Calculations on BaSr5GaBiO2 (space group P4/mmm, no. 123) with r²SCAN yield a theoretical energy band gap of 0.00 eV.

Calculations on β-SiC with HSE06 yield a theoretical energy band gap of 2.26 eV. Experiment gives it a band gap of 2.3 eV (3C, indirect).

Calculations on Ga5AlP6 (space group Cm, no. 8) with HSE06@PBE yield a theoretical energy band gap of 2.28 eV.

Calculations on LiAlH4(110) (space group P-43m, no. 215) (8.5 Å thin film) with HSE06 yield a theoretical energy band gap of 4.86 eV.

With GGA-PBEsol, we obtain for BaSrHf2O6(100) (space group I-42m, no. 121) (5.8 Å thin film) a theoretical energy band gap of 3.57 eV.

With GGA-PBE, we obtain for fluorite CdF2 (space group Fm-3m, no. 225) a theoretical energy band gap of 2.87 eV. Experimentally, it has a band gap of 8.0 eV (approximate value).

With LDA, we obtain for cubic RuSe2 a theoretical energy band gap of 0.15 eV. Experimentally, it has a band gap of 0.9 eV.

Calculations on Ni3Sn4(110) (space group C2/m, no. 12) (11.4 Å thin film) with GGA-PBEsol yield a theoretical energy band gap of 0.00 eV. Measurements on bulk Ni3Sn4 (C2/m) find a band gap of 0 eV (metallic, no gap).